First-principles data

Formula; Method; ΔS_rxn at 298 K and 1 bar [J/(mol K)]; Reaction zero-point energy change ΔE_ZPE [kJ/mol]
the gas-phase silylation MoBr4 + Si2H6 → Mo(SiH3)Br3 + SiH3Br; ωB97X-D3(BJ); 13.7; 2.6